Simulation summary

| compound | system | functional | remark | result |
|---|---|---|---|---|
| adsorbed BH₂N(CH₃)₂ on Mo(321) | - | rev-vdW-DF2 | - | ΔE_ZPE,ads -0.01 eV; adsorbate net charge from Bader charge analysis -0.61 e; work function change upon adsorption at one adsorbate per 1.11 nm² -0.62 eV; highest harmonic vibrational frequency of the adsorbate 3013 1/cm |
| Ru(acac)3 adsorbed on Ru(10-11) | acac: acetylacetonate | rev-vdW-DF2 | close to its periodic image, so may depend on the cell's size | ΔE_ZPE,ads -0.16 eV; adsorbate net charge from Bader charge analysis -1.60 e; work function change upon adsorption at one adsorbate per 1.59 nm² -1.66 eV; highest harmonic vibrational frequency of the adsorbate 3111 1/cm |